Crystal; Symmetry; Method; Theoretical E_g of the junction material (with SOC) [eV]
tetragonal calcium zinc nitride (Ca2ZnN2); I4/mmm; HSE06 with spin-orbit coupling, on the junction's k-mesh; 1.63